Calculated properties

MoTiSr3O7 (I4mm, #107), +1% (100) biaxial strain | PBEsol | density of states within about 0.4 eV of the Fermi energy 0.229 states/eV per atom
Mo2HfTiO8 (Immm), on the lattice of Zr2HfTiO8 | PBEsol | density of states within about 0.4 eV of the Fermi energy 0.441 states/eV per atom | spin polarisation in the vicinity of the Fermi level 74.55 % | largest local spin magnetic moment μ<sub>spin</sub> 1.599 μB
BaPtGe (P2<sub>1</sub>3, cubic), on the lattice of BaPtSi | PBE | density of states within about 0.4 eV of the Fermi energy 0.275 states/eV per atom
Ta<sub>2</sub>WMoS<sub>8</sub> (Cm, monoclinic), +4.5% shear strain between [010] and [100] | PBE+D3(BJ) | density of states within about 0.4 eV of the Fermi energy 0.413 states/eV per atom | ΔE vs. the undeformed cell 1.814 meV per atom | stress in shear 0.656 GPa
Mo<sub>7</sub>CrN<sub>8</sub> (P3m1, trigonal) | WC (remark: doubtful: the average over energy may be far from the value at the Fermi level itself, and can even change the other way) | density of states within about 0.4 eV of the Fermi energy 0.436 states/eV per atom
NbMo<sub>3</sub>O<sub>8</sub> (C2/m, monoclinic) | SCAN (remark: doubtful: the average over energy may be far from the value at the Fermi level itself, and can even change the other way) | density of states within about 0.4 eV of the Fermi energy 0.405 states/eV per atom
MgZnTe2 (Amm2) | rev-vdW-DF2 | density of states within about 0.4 eV of the Fermi energy 0.231 states/eV per atom
Fe (I4/mmm, tetragonal) | LDA | density of states within about 0.4 eV of the Fermi energy 1.407 states/eV per atom | largest local spin magnetic moment μ<sub>spin</sub> 1.388 μB; vs experiment: Fe (γ, Fm-3m): ordered moment = 0.7 μB (for Fe, neutron diffraction)